First-principles data

* trigonal ordered W$_{0.5}$Mo$_{0.5}$Se$_{1.75}$Te$_{0.25}$ (P3m1): PBE+D3(BJ) electron effective mass 0.53 m_e
* wurtzite AlN (P63mc), +2.4% biaxial strain in the (11-20) plane, other dimensions held: GGA-PBEsol lowest optical phonon at the zone centre (negative if imaginary) 231.3 cm⁻¹
* trigonal Cu1 P2 Sb1 Se6 (P-31c), +0.8% (11-20) biaxial strain: PBE+D3(BJ) strain normal to the (11-20) plane -0.541 %
* Ti3Zn5 (P4/mmm): PET-OMat-S (machine-learned potential) (remark: without LO-TO splitting) highest zone-center phonon 238 cm-1
* cubic Nb1 V1 (Pm-3m), constrained to the NbW lattice: GGA-PBE mean distance to the nearest neighbour 2.807 Å, mean distance from the V site to its 8 nearest neighbours 2.807 Å
* B2 TiZn (Pm-3m): GGA-PBEsol formation energy -0.2 eV/atom
* GeSiO4 (P21/c), +1% uniaxial strain along [010]: PET-OMAD-S (machine-learned potential) energy relative to the unstrained cell 0.689 meV/atom, uniaxial stress, positive in tension 2.568 GPa
* W2MoO9 (Cmmm): GGA-PBEsol (remark: without LO-TO splitting) highest zone-center phonon 964 cm-1